Computed values

| crystal | symmetry | functional | result |
|---|---|---|---|
| InBaLiF6 | P-31c, No. 163 | r²SCAN | electron density of states mass 0.62 m_e; effective density of conduction states at 300 K 1.2e+19 per cm³; distance to the next conduction band 0.77 eV; hole mass 11 m_e; hole density of states mass 23 m_e; effective density of valence states at 300 K 2.7e+21 per cm³ |
| Rh3K2S4 | Fmmm, No. 69 | r²SCAN | electron density of states mass 9.6 m_e; effective density of conduction states at 300 K 7.5e+20 per cm³; distance to the next conduction band of its spin 0.09 eV; hole mass 2.1 m_e; hole density of states mass 3.5 m_e; effective density of valence states at 300 K 1.6e+20 per cm³ |
| VUAgO6 | P21/c, No. 14 | r²SCAN | electron density of states mass 8.0 m_e; effective density of conduction states at 300 K 5.7e+20 per cm³; distance to the next conduction band 0.00 eV; hole mass 9.0 m_e; hole density of states mass 11 m_e; effective density of valence states at 300 K 9.4e+20 per cm³ |
| Fr4KLiGa2F12 | R-3m | r²SCAN | electron density of states mass 0.42 m_e; effective density of conduction states at 300 K 6.7e+18 per cm³; distance to the next conduction band 1.65 eV; hole mass 31 m_e; hole density of states mass 26 m_e; effective density of valence states at 300 K 3.4e+21 per cm³ |
| double perovskite TiCoPr2O6 | - | r2SCAN+U | electron density of states mass 4.7 m_e; effective density of conduction states at 300 K 2.5e+20 per cm³; distance to the next conduction band of its spin 0.00 eV; hole mass 5.9 m_e; hole density of states mass 10 m_e; effective density of valence states at 300 K 8.1e+20 per cm³ |
| K2LaCeS4 | P2/m | r2SCAN+rVV10 | electron density of states mass 2.4 m_e; effective density of conduction states at 300 K 9.2e+19 per cm³; distance to the next conduction band of its spin 0.01 eV; distance to the conduction bottom of the other spin 0.09 eV; hole density of states mass 16 m_e; effective density of valence states at 300 K 1.6e+21 per cm³ |
| Cr2PO4Br | P21/c, No. 14 | r2SCAN+U | electron density of states mass 13 m_e; effective density of conduction states at 300 K 1.1e+21 per cm³; distance to the next conduction band of its spin 0.00 eV; hole density of states mass 16 m_e; effective density of valence states at 300 K 1.6e+21 per cm³; distance to the next valence band of its spin 0.00 eV |
| InYSe2 | R3m, No. 160 | r2SCAN+rVV10 | electron density of states mass 1.3 m_e; effective density of conduction states at 300 K 3.6e+19 per cm³; distance to the next conduction band 0.66 eV; hole mass 0.26 m_e; hole density of states mass 0.29 m_e; effective density of valence states at 300 K 3.8e+18 per cm³ |
| V3SbP4O16 | Pm, No. 6 | r2SCAN+U | electron density of states mass 5.1 m_e; effective density of conduction states at 300 K 2.9e+20 per cm³; distance to the next conduction band of its spin 0.02 eV; distance to the conduction bottom of the other spin 1.21 eV; hole mass 11 m_e; hole density of states mass 6.6 m_e |
| Ag5InF8 | I-4 | r²SCAN | electron density of states mass 0.42 m_e; effective density of conduction states at 300 K 6.9e+18 per cm³; distance to the next conduction band 4.94 eV; hole mass 4.9 m_e; hole density of states mass 10 m_e; effective density of valence states at 300 K 8.1e+20 per cm³ |
| (NH4)2NaInF6 | Fm-3m | r²SCAN | electron density of states mass 0.56 m_e; effective density of conduction states at 300 K 1e+19 per cm³; distance to the next conduction band 3.82 eV; hole mass 8.8 m_e; hole density of states mass 36 m_e; effective density of valence states at 300 K 5.5e+21 per cm³ |
| PtNa2Br6 | R-3, No. 148 | r2SCAN+rVV10 | electron density of states mass 3.9 m_e; effective density of conduction states at 300 K 1.9e+20 per cm³; distance to the next conduction band 0.28 eV; hole mass 5.3 m_e; hole density of states mass 9.5 m_e; effective density of valence states at 300 K 7.3e+20 per cm³ |
| HgB2C8N8 | P-3m1, No. 164 | r2SCAN+rVV10 | electron density of states mass 1.4 m_e; effective density of conduction states at 300 K 4.1e+19 per cm³; distance to the next conduction band 0.82 eV; hole mass 9.6 m_e; hole density of states mass 18 m_e; effective density of valence states at 300 K 2e+21 per cm³ |
| AgNa5As2 | P63/mmc, No. 194 | r2SCAN+rVV10 | electron density of states mass 0.22 m_e; effective density of conduction states at 300 K 2.6e+18 per cm³; distance to the next conduction band 0.35 eV; hole mass 1.6 m_e; hole density of states mass 2.8 m_e; effective density of valence states at 300 K 1.2e+20 per cm³ |
| RaHfP2O8 | C2/m, No. 12 | r²SCAN | electron density of states mass 0.96 m_e; effective density of conduction states at 300 K 2.4e+19 per cm³; distance to the next conduction band 0.51 eV; hole mass 3.3 m_e; hole density of states mass 5.6 m_e; effective density of valence states at 300 K 3.3e+20 per cm³ |
| AuY3S6 | P-1, No. 2 | r²SCAN | electron density of states mass 1.4 m_e; effective density of conduction states at 300 K 4.1e+19 per cm³; distance to the next conduction band 2.08 eV; hole mass 0.80 m_e; hole density of states mass 2.5 m_e; effective density of valence states at 300 K 1e+20 per cm³ |
| Fr2SnN6H12 | P-3, No. 147 | r²SCAN | electron density of states mass 0.35 m_e; effective density of conduction states at 300 K 5.1e+18 per cm³; distance to the next conduction band 2.02 eV; hole mass 3.1 m_e; hole density of states mass 6.1 m_e; effective density of valence states at 300 K 3.8e+20 per cm³ |
| NpP2BrO8 | P-1, No. 2 | r²SCAN | electron density of states mass 3.6 m_e; effective density of conduction states at 300 K 1.7e+20 per cm³; distance to the next conduction band of its spin 0.06 eV; distance to the conduction bottom of the other spin 0.72 eV; hole mass 7.9 m_e; hole density of states mass 6.6 m_e |
| K4PaPu3O12 | I4/mmm | r²SCAN | electron density of states mass 3.1 m_e; effective density of conduction states at 300 K 1.4e+20 per cm³; distance to the next conduction band of its spin 0.00 eV; distance to the conduction bottom of the other spin 0.66 eV; hole mass 49 m_e; hole density of states mass 22 m_e |
| TlInThCl6 | P-31c | r2SCAN+rVV10 | electron density of states mass 7.6 m_e; effective density of conduction states at 300 K 5.2e+20 per cm³; distance to the next conduction band 0.00 eV; hole mass 8.1 m_e; hole density of states mass 5.1 m_e; effective density of valence states at 300 K 2.9e+20 per cm³ |
| MnBa2KCl8 | P-1, No. 2 | r2SCAN+U+rVV10 | electron density of states mass 7.6 m_e; effective density of conduction states at 300 K 5.3e+20 per cm³; distance to the next conduction band of its spin 4.40 eV; distance to the conduction bottom of the other spin 2.42 eV; hole mass 3.4 m_e; hole density of states mass 3.2 m_e |
| N2O4IF5 | P-1, No. 2 | r2SCAN+rVV10 | electron density of states mass 8.2 m_e; effective density of conduction states at 300 K 5.9e+20 per cm³; distance to the next conduction band 0.02 eV; hole mass 17 m_e; hole density of states mass 15 m_e; effective density of valence states at 300 K 1.5e+21 per cm³ |
| HgCeCsS3 | Cmcm, No. 63 | r2SCAN+rVV10 | electron density of states mass 0.40 m_e; effective density of conduction states at 300 K 6.4e+18 per cm³; distance to the next conduction band of its spin 0.44 eV; hole density of states mass 22 m_e; effective density of valence states at 300 K 2.6e+21 per cm³; distance to the next valence band of its spin 1.80 eV |
| Rb2La2CeS6 | C2/m | r2SCAN+rVV10 | electron density of states mass 34 m_e; effective density of conduction states at 300 K 5.1e+21 per cm³; distance to the next conduction band 0.14 eV; hole mass 2.1 m_e; hole density of states mass 3.0 m_e; effective density of valence states at 300 K 1.3e+20 per cm³ |